Calculated properties

Crystal	Space group	Method	Remark	Electrical resistivity due to phonon scattering at 295 K, current along a [micro-ohm cm]	ρph along the b axis at 295 K [micro-ohm cm]	c-axis phonon-limited resistivity at 295 K [micro-ohm cm]	Directionally averaged electron-phonon resistivity at 295 K [micro-ohm cm]
Pd2In	Pnma	RPBE + Boltzmann transport	the same calculation in r2SCAN missed its lab check	28.7	11.7	8.38	12.5